Computed values

oxygen vacancy (V_O) in low-density amorphous InGaZnO₄ (ρ = 5.24 g/cm³) was studied in HISS (remark: a learned potential made the glass; not checked against measurements), where its standard deviation over sites of the transition level (+2/0) equals 0.38 eV, its standard deviation over sites of the transition level (+2/0, after any downhill hop at each charge) equals 0.24 eV and its standard deviation over sites of the transition level (+2/0, with both charges kept at one site) equals 0.39 eV.